Computed values

Task: estimate the r²SCAN+rVV10 result for rock-salt ZnO doped with 75 at.% Mg (cation basis) (fully relaxed Mg36Zn12O48 supercell, one special quasi-random structure) (remark: this method missed its lab check).
Answer: energy relative to the wurtzite phase -159.2 meV per formula unit

Task: estimate the HSE06 on r²SCAN+rVV10 geometries result for layered hexagonal (held flat) Al0.83Sc0.17N with compensating vacancies on 4.17% of the cation sites and compensating vacancies on 4.17% of the N sites (fully relaxed Al38Sc8N46 supercell, one special quasi-random structure) (remark: not checked against measurements).
Answer: energy relative to the wurtzite phase 77.0 meV per formula unit

Task: estimate the r²SCAN+rVV10 result for rock-salt AlN doped with 4.17 at.% Lu (cation basis) (fully relaxed Al46Lu2N48 supercell, one special quasi-random structure) (remark: this method missed its lab check).
Answer: energy relative to the wurtzite phase 312.2 meV per formula unit

Q: What does DFT (PBEsol) give for sphalerite-structure Al0.75Sc0.25N:Y (8.33 at.% of cations) (fully relaxed Al32Sc12Y4N48 supercell, one special quasi-random structure) (remark: not checked against measurements)?
A: The energy relative to the wurtzite phase is 112.4 meV per formula unit.

Q: What does HSE06 on r²SCAN+rVV10 geometries give for zinc blende ZnO (under no external stress) (remark: not checked against measurements)?
A: The energy relative to the wurtzite phase is 22.9 meV per formula unit.

Task: estimate the r²SCAN+rVV10 result for magnesium and titanium co-doped GaN, rocksalt phase, at 8.33% and 8.33% of the cation sites, respectively (fully relaxed Ga40Mg4Ti4N48 supercell, one special quasi-random structure) (remark: this method missed its lab check).
Answer: energy relative to the wurtzite phase 642.5 meV per formula unit

Task: estimate the r2SCAN meta-GGA result for AlN, layered hexagonal, buckling suppressed by constraint, cation-site dopants Zn (25%) and Hf (25%) (fully relaxed Al24Zn12Hf12N48 supercell, one special quasi-random structure) (remark: not checked against measurements).
Answer: energy relative to the wurtzite phase 124.7 meV per formula unit

Task: estimate the r²SCAN+rVV10 result for layered hexagonal AlN alloyed with Lu (16.7% of the cation sublattice), flat layers imposed (fully relaxed Al40Lu8N48 supercell, one special quasi-random structure) (remark: not checked against measurements).
Answer: energy relative to the wurtzite phase 203.2 meV per formula unit

Task: estimate the HSE06 on r²SCAN+rVV10 geometries result for zinc blende AlN with Ca on 8.33% of the cation sites and Si on 8.33% of the cation sites (stress-free, one quasi-random Al40Ca4Si4N48 cell) (remark: not checked against measurements).
Answer: energy relative to the wurtzite phase 32.1 meV per formula unit

Q: What does r2SCAN meta-GGA give for Ti-substituted Zn0.67Mg0.33O in the rocksalt structure (cation-site occupancy: 2.08% Ti, 2.08% compensating vacancies) (fully relaxed Zn30Mg16TiO48 supercell, one special quasi-random structure) (remark: the same calculation in r2SCAN+rVV10 missed its lab check)?
A: The energy relative to the wurtzite phase is 28.9 meV per formula unit.

Task: estimate the DFT-LDA result for Ca-Si codoped zincblende AlN with 16.7% and 16.7% of the cations replaced, respectively (fully relaxed Al32Ca8Si8N48 supercell, one special quasi-random structure) (remark: not checked against measurements).
Answer: energy relative to the wurtzite phase 59.7 meV per formula unit

Q: What does DFT (PBEsol) give for GaN, layered hexagonal, buckling suppressed by constraint, cation-site dopants Zn (4.17%) and Ti (4.17%) (fully relaxed Ga44Zn2Ti2N48 supercell, one special quasi-random structure) (remark: not checked against measurements)?
A: The energy relative to the wurtzite phase is 414.3 meV per formula unit.

Q: What does DFT-LDA give for cubic (zinc blende) Al0.75Sc0.25N with 12.5 cation% substitutional Mg and compensating N vacancies (4.17% of N sites) (fully relaxed Al30Sc12Mg6N46 supercell, one special quasi-random structure) (remark: not checked against measurements)?
A: The energy relative to the wurtzite phase is 110.2 meV per formula unit.

Q: What does DFT (PBEsol) give for planar-constrained hexagonal h-Zn0.67Mg0.33O doped with Y on 4.17% of cation sites and charge-balanced by 2.08% cation vacancies (fully relaxed Zn29Mg16Y2O48 supercell, one special quasi-random structure) (remark: not checked against measurements)?
A: The energy relative to the wurtzite phase is 30.5 meV per formula unit.

Task: estimate the DFT (PBEsol) result for magnesium- and oxygen-doped cubic rocksalt Al0.75Sc0.25N (2.08% of cation sites and 2.08% of anion sites, respectively) (fully relaxed Al35Sc12MgN47O supercell, one special quasi-random structure) (remark: the same calculation in r2SCAN+rVV10 missed its lab check).
Answer: energy relative to the wurtzite phase 67.9 meV per formula unit

Q: What does r²SCAN+rVV10 give for Al0.75Sc0.25N, layered hexagonal, buckling suppressed by constraint, cation-site dopants Ca (4.17%) and Zr (4.17%) (fully relaxed Al32Sc12Zr2Ca2N48 supercell, one special quasi-random structure) (remark: not checked against measurements)?
A: The energy relative to the wurtzite phase is 98.0 meV per formula unit.

Task: estimate the DFT-LDA result for GaN, layered hexagonal, buckling suppressed by constraint, cation-site dopants Ca (16.7%) and Zr (16.7%) (fully relaxed Ga32Ca8Zr8N48 supercell, one special quasi-random structure) (remark: not checked against measurements).
Answer: energy relative to the wurtzite phase 213.6 meV per formula unit

Q: What does DFT (PBEsol) give for Si-substituted GaN in the rocksalt structure (cation-site occupancy: 18.8% Si, 6.25% compensating vacancies) (fully relaxed Ga36Si9N48 supercell, one special quasi-random structure) (remark: the same calculation in r2SCAN+rVV10 missed its lab check)?
A: The energy relative to the wurtzite phase is 671.7 meV per formula unit.

Task: estimate the HSE06 on r²SCAN+rVV10 geometries result for sphalerite-structure ZnO:Mg (25 at.% of cations) (fully relaxed Zn36Mg12O48 supercell, one special quasi-random structure) (remark: not checked against measurements).
Answer: energy relative to the wurtzite phase 30.0 meV per formula unit

Q: What does DFT (PBEsol) give for zinc-blende Ga0.75Sc0.25N with charge-compensating vacancies on 4.17% of the cation sublattice and 4.17% of the N sublattice (fully relaxed Ga34Sc12N46 supercell, one special quasi-random structure) (remark: not checked against measurements)?
A: The energy relative to the wurtzite phase is 76.8 meV per formula unit.

Q: What does DFT (PBEsol) give for Al0.67Sc0.33N in the zinc blende structure with beryllium occupying 4.17% of the cation sites and oxygen 4.17% of the anion sites (fully relaxed Al30Sc16Be2N46O2 supercell, one special quasi-random structure) (remark: not checked against measurements)?
A: The energy relative to the wurtzite phase is 101.8 meV per formula unit.

Task: estimate the r2SCAN meta-GGA result for rock salt Ga0.75Sc0.25N with Lu on 4.17% of the cation sites (stress-free, one quasi-random Ga34Sc12Lu2N48 cell) (remark: the same calculation in r2SCAN+rVV10 missed its lab check).
Answer: energy relative to the wurtzite phase 489.3 meV per formula unit

Task: estimate the DFT-LDA result for zinc-blende Ga0.75Sc0.25N with charge-compensating vacancies on 2.08% of the cation sublattice and 2.08% of the N sublattice (fully relaxed Ga35Sc12N47 supercell, one special quasi-random structure) (remark: not checked against measurements).
Answer: energy relative to the wurtzite phase 63.0 meV per formula unit

Q: What does HSE06 on r²SCAN+rVV10 geometries give for Zn-Hf codoped zincblende GaN with 4.17% and 4.17% of the cations replaced, respectively (fully relaxed Ga44Zn2Hf2N48 supercell, one special quasi-random structure) (remark: not checked against measurements)?
A: The energy relative to the wurtzite phase is 30.7 meV per formula unit.

Task: estimate the DFT-LDA result for AlN held in the flat h-BN-type structure with 16.7% cation substitution by boron arranged as complete [0001] columns (Al40B8N48 cell at its equilibrium lattice parameters) (remark: not checked against measurements).
Answer: energy relative to the wurtzite phase 325.3 meV per formula unit

Q: What does DFT (PBEsol) give for rock-salt AlN doped with 8.33 at.% Y (cation basis) (fully relaxed Al44Y4N48 supercell, one special quasi-random structure) (remark: the same calculation in r2SCAN+rVV10 missed its lab check)?
A: The energy relative to the wurtzite phase is 263.8 meV per formula unit.

Q: What does DFT-LDA give for Mg-Si codoped zincblende GaN with 8.33% and 8.33% of the cations replaced, respectively (fully relaxed Ga40Mg4Si4N48 supercell, one special quasi-random structure) (remark: not checked against measurements)?
A: The energy relative to the wurtzite phase is -10.2 meV per formula unit.

Q: What does HSE06 on r²SCAN+rVV10 geometries give for vacancy-compensated Si-doped zinc-blende Al0.75Sc0.25N (Si on 6.25% and vacancies on 2.08% of cation sites) (fully relaxed Al32Sc12Si3N48 supercell, one special quasi-random structure) (remark: not checked against measurements)?
A: The energy relative to the wurtzite phase is 95.8 meV per formula unit.

Task: estimate the DFT (PBEsol) result for beryllium- and oxygen-doped cubic rocksalt Al0.67Sc0.33N (2.08% of cation sites and 2.08% of anion sites, respectively) (fully relaxed Al31Sc16BeN47O supercell, one special quasi-random structure) (remark: the same calculation in r2SCAN+rVV10 missed its lab check).
Answer: energy relative to the wurtzite phase 34.2 meV per formula unit

Q: What does DFT-LDA give for zinc blende Al0.83Sc0.17N with In on 8.33% of the cation sites (stress-free, one quasi-random Al36Sc8In4N48 cell) (remark: not checked against measurements)?
A: The energy relative to the wurtzite phase is 58.7 meV per formula unit.

Task: estimate the DFT (PBEsol) result for AlN, layered hexagonal, buckling suppressed by constraint, cation-site dopants B (12.5%) and Y (12.5%) (fully relaxed Al36B6Y6N48 supercell, one special quasi-random structure) (remark: not checked against measurements).
Answer: energy relative to the wurtzite phase 239.0 meV per formula unit

Task: estimate the DFT-LDA result for planar-constrained hexagonal h-Al0.67Sc0.33N doped with Si on 12.5% of cation sites and charge-balanced by 4.17% cation vacancies (fully relaxed Al24Sc16Si6N48 supercell, one special quasi-random structure) (remark: not checked against measurements).
Answer: energy relative to the wurtzite phase 77.5 meV per formula unit